Calculated properties

Q: What does PET-OMAD-S (machine-learned potential) give for Au2 Zr1 (I4/mmm, no. 139)?
A: The formation energy is -0.64 eV/atom.

Q: What does PBEsol give for Mo1 Ru2 Ti1 (P4/mmm, no. 123)?
A: The elastic constant C13 is 211.5 GPa, the elastic constant C33 is 367.5 GPa and the elastic constant C44 is 117.8 GPa.

Task: estimate the PBEsol result for As1 In3 N1 Sb1 (P3m1, no. 156) (1.5 GPa).
Answer: lattice constant a 4.066 Å, lattice constant c 20.75 Å, density 6.206 g/cm³, mean distance to the nearest neighbour 2.432 Å, shortest distance from As to its first shell of neighbours 2.547 Å and longest distance from As to its first shell of neighbours 2.588 Å

Q: What does MACE-MPA-0 (machine-learned potential) give for Ni3AgBi (P-6m2)?
A: The formation energy is 0.31 eV/atom.

Task: estimate the PBE result for Ge1 Pd1 Pt3 Si3 (Pm, no. 6).
Answer: density of states within about 0.2 eV of the Fermi level 0.253 states/eV per atom

Q: What does r²SCAN+rVV10 give for Ga1 N2 Sc1 (R-3m, no. 166)?
A: The elastic constant C13 is 102.8 GPa, the elastic constant C33 is 463.2 GPa, the elastic constant C44 is 95.94 GPa, the Poisson's ratio (Hill average) is 0.282, the longitudinal speed of sound in a polycrystal is 8.204 km/s and the transverse speed of sound in a polycrystal is 4.524 km/s.

Task: estimate the PBEsol result for Hf1 O9 Sr3 Ti2 (P4/mmm, no. 123) (under biaxial strain of +1% in the (100) plane).
Answer: volume 12.7 Å³/atom

Q: What does PET-OMat-S (machine-learned potential) give for ζ-Mn2N (Pbcn, no. 60) (+2.4% [001] uniaxial strain)?
A: The energy relative to the unstrained cell is 3.569 meV/atom and the uniaxial stress, positive in tension is 4.980 GPa.

Task: estimate the r²SCAN result for N1 Nb1 Ta1 (P4/nmm, no. 129).
Answer: lattice constant a 3.137 Å, lattice constant c 7.998 Å, density 12.15 g/cm³ and mean distance to the nearest neighbour 2.240 Å

Task: estimate the PBE+D3(BJ) result for Al1 B2 N3 (Cm, no. 8).
Answer: volume 9.3 Å³/atom

Q: What does LDA give for InY2AlN4 (P3m1)?
A: The electron effective mass is 0.18 m_e.

Task: estimate the GFN1-xTB (tight binding) result for AgCuI2 (P3m1).
Answer: volume 32.7 Å³/atom

Task: estimate the LDA result for a sheet of BiCl3 (+0.8% uniaxial strain in its plane, at right angles to a shortest lattice vector).
Answer: electron affinity 4.52 eV

Q: What does LDA give for zincblende AlP (under biaxial strain of -0.5% in the (110) plane)?
A: The energy relative to the unstrained cell is 0.596 meV/atom and the mean in-plane stress, positive in tension is -0.906 GPa.

Task: estimate the PBEsol result for Fe1 Ni4 Pt1 (P3m1, no. 156) (under biaxial strain of +0.5% in the (0001) plane).
Answer: lattice constant a 2.573 Å, lattice constant c 12.19 Å, density 11.54 g/cm³, mean distance to the nearest neighbour 2.463 Å, shortest distance from Ni to its first shell of neighbours 2.430 Å and longest distance from Ni to its first shell of neighbours 2.664 Å

Q: What does vdW-DF2 give for B1 Mg1 Ni3 (Pm-3m, no. 221)?
A: The volume is 12.3 Å³/atom.

Q: What does SevenNet-l3i5 (machine-learned potential) give for Cu1 O2 Zn1 (P4/mmm, no. 123)?
A: The volume is 10.3 Å³/atom.

Q: What does LAK give for a sheet of GeS (on the lattice of GeSe)?
A: The theoretical smallest direct gap is 2.008 eV.

Task: estimate the PBE result for Al1 C2 In1 Ti4 (P-6m2, no. 187).
Answer: volume 14.6 Å³/atom

Q: What does WC give for Hf5 Se6 Te4 (P3m1, no. 156)?
A: The density of states within about 0.4 eV of the Fermi level is 0.207 states/eV per atom.

Q: What does GLLB-SC give for GeSi5N8 (I-4) (+2% biaxial strain in the (110) plane, other dimensions held)?
A: The electron effective mass is 0.48 m_e.

Task: estimate the PBEsol result for Na5LiSe6 (P-62m) (+1.6% uniaxial strain along [001], other dimensions held).
Answer: theoretical band gap 0.00 eV

Task: estimate the PBEsol result for Ba2TiRuO6 (P4/mmm) (-1% biaxial strain in the (001) plane).
Answer: strain normal to the (001) plane 0.703 %

Q: What does GW (G0W0 from PBE) give for cubic SrTiO3 (Pm-3m, no. 221) (under biaxial strain of -3% in the (001) plane)?
A: The theoretical smallest direct gap is 3.652 eV.
Experimentally, unstrained SrTiO3 (Pm-3m) has a smallest direct gap of 3.74 eV (photoelectrolysis quantum efficiency).

Q: What does PET-OMAD-S (machine-learned potential) give for C2 Ge1 Pb3 (P3m1, no. 156)?
A: The bulk modulus is 63 GPa.

Q: What does r²SCAN+rVV10 give for I6 Mo1 V1 (P-31m, no. 162) (remark: doubtful: it includes the strain energy of another functional's geometry)?
A: The formation energy is -0.81 eV/atom.

Task: estimate the PBE result for C1 O1 W2 (P-6m2, no. 187) (15 GPa).
Answer: volume 10.4 Å³/atom

Task: estimate the PET-OMat-S (machine-learned potential) result for NaLiBa2Pd2H6 (P-3m1).
Answer: formation energy -0.45 eV/atom

Q: What does PBEsol give for Hf1 O2 Pb1 S1 (P4/mmm, no. 123)?
A: The volume is 17.2 Å³/atom.

Task: estimate the HSE06@PBE result for Ge3 N8 Sn3 (P-6, no. 174).
Answer: theoretical smallest direct gap 1.739 eV

Q: What does PET-MAD-S 1.6 (machine-learned potential) give for Ge2 Nb1 Si2 Ti1 (C2, no. 5) (under biaxial strain of +1.6% in the (100) plane)?
A: The volume is 15.5 Å³/atom.

Task: estimate the r²SCAN result for Hg4SSe2Te (P3m1).
Answer: bulk modulus 48 GPa